Calculated properties

## trigonal NbTaFeBa₃O₉ (space group P3m1)
GGA-PBEsol results
DOS within ~0.4 eV of E_F: 0.187 states/eV per atom
spin polarization near E_F: -99.65 %
VRH shear modulus G: 79.90 GPa
polycrystalline Young's modulus (Hill): 204.7 GPa
highest Γ-point phonon frequency of the simulation cell: 764.4 1/cm
highest spin magnetic moment among all atomic sites: 3.575 μB

## hexagonal BiAu₃Ca₂ (space group P6/mmm), Na_Ca center (next to 12 Au and 2 Ca), 1 out of 12
r²SCAN results
unit cell dimension a: 9.650 Å
unit-cell parameter c: 3.597 Å
mean distance between the dopant and its 14 nearest neighbours: 3.331 Å
volume change per atom: 0.165 %

## Rb4TiVF10 (space group C2/m)
GGA-PBEsol results
formation enthalpy: -3.01 eV/atom

## Bi2Rb (space group No. 227), K-on-Rb substitution, 25% K-doped
AM05 results
remark: doubtful: the k-mesh, or the interpolation on it, may be too coarse
DOS within ~0.4 eV of E_F: 0.547 states/eV per atom